Crystal & Symmetry & Case & Theory & Remark & Result \\
\hline
BrC2Y3 & P-3m1, No. 164 & - & HSE06@PBE & - & computed band gap 0.9 eV \\
Ba2MgB6O12 & R-3 & at 3 GPa & PBE & - & change in volume -4.670 % \\
CrO6Pb2Re & Fm-3m, No. 225 & - & SevenNet-l3i5 (machine-learned potential) & - & shear modulus (Hill average) 45.89 GPa; Young's modulus (Hill average) 123.5 GPa; elastic constant C11 177.2 GPa; elastic constant C12 111.8 GPa; elastic constant C44 57.63 GPa; Poisson's ratio (Hill average) 0.346 \\
BaHg & Pm-3m, No. 221 & ε_biax = -1% in the (001) plane & optB86b-vdW & without LO-TO splitting & highest zone-center phonon 79 cm⁻¹ \\